Calculated properties

Calculations on GeTeO<sub>4</sub> (Cmmm, no. 65) with revPBE yield a calculated direct gap E<sub>g</sub>,dir of 1.695 eV. Calculations on TlGaO2 (P4mm) with LDA yield a calculated direct gap E<sub>g</sub>,dir of 1.382 eV. Calculations on AlBAs<sub>2</sub> (R3m, no. 160) with PBE0@PBE yield a calculated direct gap E<sub>g</sub>,dir of 2.091 eV. With LDA, we obtain for InGaAl₂N₄ (No. 156) a calculated direct gap E<sub>g</sub>,dir of 1.092 eV. With PBEsol, we obtain for BSb (boron antimonide) (F-43m, no. 216) a calculated direct gap E<sub>g</sub>,dir of 2.739 eV. With HSE06, we obtain for ordered Si<sub>0.5</sub>Sn<sub>0.5</sub> (F-43m, no. 216) a calculated direct gap E<sub>g</sub>,dir of 1.451 eV. Calculations on Pb<sub>2</sub>ZrTiO<sub>6</sub> (lead zirconate titanate 50/50) (Amm2, no. 38) with PBE0 yield a calculated direct gap E<sub>g</sub>,dir of 4.351 eV. Calculations on TiWO5 (Pmn21) (+1% biaxial strain in the (001) plane) with HSEsol yield a calculated direct gap E<sub>g</sub>,dir of 3.346 eV.